Task: estimate the HSE06 result for an interface-adjacent As vacancy in the Al2O3/In0.5Ga0.5As(001) heterostructure with a cation-terminated In0.5Ga0.5As surface (site bound to 2 Ga and 2 In in In0.5Ga0.5As, 1.9 Å from interface 2, where its lower cation-terminated (001) face meets Al2O3) (remark: one site in one model; one charge is only metastable; includes a wider rearrangement of the stack; this method missed its lab check).
Answer: vertical charge transition level above the In0.5Ga0.5As VBM (charge +1 → 0) 1.31 eV, E_rel (q: +1 → 0, after the vertical transition) 0.48 eV, vertical charge transition level above the In0.5Ga0.5As VBM (charge 0 → +1) 0.30 eV, E_rel (q: 0 → +1, after the vertical transition) 0.53 eV and ΔQ = (Σ m_i ΔR_i²)^½ between charge states +1 and 0 8.1 amu^½ Å